Calculations on P substituting for N (next to 3 Ti and 3 Zr) in ZrTiV2N4 (space group R-3m) (12.5% P) with optB88-vdW yield a density of states within about 0.4 eV of the Fermi level of 0.652 states/eV per atom. Calculations on Ga3Al2P3Sb2 (space group R3m) with M11-L yield a density of states within about 0.4 eV of the Fermi level of 0.030 states/eV per atom. With r2SCAN meta-GGA, we obtain for Mg$_3$Pd$_{12}$Ga (space group P4/mmm) a density of states within about 0.4 eV of the Fermi level of 0.785 states/eV per atom. With HSE06 hybrid DFT, we obtain for Mg at the Al position (MgAl) in B2 ruthenium aluminide (space group Pm-3m) (1 in 16) a density of states within about 0.4 eV of the Fermi level of 0.619 states/eV per atom. Calculations on Ru at the Ir position (RuIr) in TiIrCoAl (space group F-43m) (1 in 8) with r²SCAN+rVV10 yield a density of states within about 0.4 eV of the Fermi level of 0.282 states/eV per atom, a spin polarisation near the Fermi level of 93.13 %, a net spin moment of the cell of 7 μB and a largest spin moment on one atom of 1.253 μB. With GGA-PBEsol, we obtain for Ni at the Cu position (NiCu) in Mn$_2$Pd$_5$Cu (space group I4/mmm) (1 in 4) a density of states within about 0.4 eV of the Fermi level of 0.878 states/eV per atom, a spin polarisation near the Fermi level of 12.60 %, a net spin moment of the cell of 35.52 μB and a largest spin moment on one atom of 3.873 μB. Calculations on La at the Y position (LaY) in YZn$_2$Ga$_2$ (space group I4/mmm) (20% La) with optB88-vdW (remark: doubtful: differences from other cells or methods may come from unequal k-meshes, smearings or other settings) yield a density of states within about 0.4 eV of the Fermi level of 0.279 states/eV per atom. With r²SCAN+SOC, we obtain for Mo$_5$B$_2$P (space group Fmmm) a density of states within about 0.4 eV of the Fermi level of 0.613 states/eV per atom. Calculations on a substitutional Ni atom (NiTa) in body-centered cubic tantalum (1 in 32) with mBEEF (remark: doubtful) yield a density of states within about 0.4 eV of the Fermi level of 1.226 states/eV per atom. Calculations on ZrNbMoN$_3$ (space group P-3m1) with r²SCAN+D3(BJ) yield a density of states within about 0.4 eV of the Fermi level of 0.391 states/eV per atom. With r2SCAN meta-GGA, we obtain for Hf at the Zr position (HfZr) (13-fold site) in Co$_2$Zr$_3$Si$_4$ (space group C2/m) (1 in 9) a density of states within about 0.4 eV of the Fermi level of 0.561 states/eV per atom. With WC, we obtain for a neutral Ca vacancy in Ca3ZnAl3Ge2 (space group P-62m) (27-atom cell) a density of states within about 0.4 eV of the Fermi level of 0.283 states/eV per atom. Calculations on a neutral Cu-on-Ge antisite (CuGe) in YCu$_6$Ge$_2$ (space group P4/mmm) (36-atom cell) with HSE06 hybrid DFT yield a density of states within about 0.4 eV of the Fermi level of 0.272 states/eV per atom. With r²SCAN-L, we obtain for Rh15IrPt20 (space group Cm) a density of states within about 0.4 eV of the Fermi level of 1.582 states/eV per atom. With r2SCAN meta-GGA, we obtain for CaPd$_3$Au$_2$ (space group P6/mmm) a density of states within about 0.4 eV of the Fermi level of 0.511 states/eV per atom. With optB88-vdW, we obtain for Ta$_3$NbV$_6$Si$_6$ (space group Amm2) a density of states within about 0.4 eV of the Fermi level of 0.678 states/eV per atom. With GGA-PBEsol, we obtain for ScTiIr (space group Pnma) a density of states within about 0.4 eV of the Fermi level of 0.946 states/eV per atom, a shear modulus (Hill average) of 39.27 GPa, a Young's modulus (Hill average) of 107.7 GPa, a Poisson's ratio (Hill average) of 0.372, a longitudinal speed of sound in a polycrystal of 4.647 km/s and a transverse speed of sound in a polycrystal of 2.100 km/s. With r2SCAN meta-GGA, we obtain for Zn at the Pd position (ZnPd) (4-fold site) in ZrPd$_6$Si$_4$ (space group P-6m2) (1 in 18) a density of states within about 0.4 eV of the Fermi level of 0.355 states/eV per atom. Calculations on a neutral O vacancy in Zr2O (space group P-3m1) (27-atom cell) with HSE06 hybrid DFT yield a density of states within about 0.4 eV of the Fermi level of 0.301 states/eV per atom. With HISS, we obtain for Ba$_8$Sb$_5$Te (space group I-4) a density of states within about 0.4 eV of the Fermi level of 0.650 states/eV per atom. Calculations on Ti8CoRu11Ir4Al8 (space group I4mm) with rMS-RPBEl yield a density of states within about 0.4 eV of the Fermi level of 0.275 states/eV per atom. With r2SCAN meta-GGA, we obtain for neutral O at an interstitial site (O$_\text{i}$) in Hf$_2$Nb$_2$WC$_5$ (space group R3m) (40-atom cell) a density of states within about 0.4 eV of the Fermi level of 0.266 states/eV per atom. With optPBE-vdW, we obtain for B at the C position (BC) (next to 6 Nb) in TaNb$_2$MoC$_2$ (space group P3m1) (1 in 8) a density of states within about 0.4 eV of the Fermi level of 0.401 states/eV per atom. With r2SCAN meta-GGA, we obtain for Nb2Ir6AlSi3 (space group I4mm) a density of states within about 0.4 eV of the Fermi level of 0.447 states/eV per atom.